First-principles data

Crystal	Functional	log10 of the apparent solubility (Sieverts' constant) in mol/m³/Pa^0.5
H in Ir doped with 100 ppm Pd at T = 490 °C	PBE with harmonic solubility and trapping	-6.36
H in W with 20 ppm Hf at 270 °C	PBE with harmonic solubility and trapping	-9.54
H in Mo doped with 1000 ppm Sc at T = 150 °C	PBE with harmonic solubility and trapping	-6.66
H in Al doped with 2000 ppm Y at T = 150 °C	PBE with harmonic solubility and trapping	-7.96
D in an Rh-based matrix with 1000 ppm Ir solute (T = 175 °C)	PBE with harmonic solubility and trapping	-3.12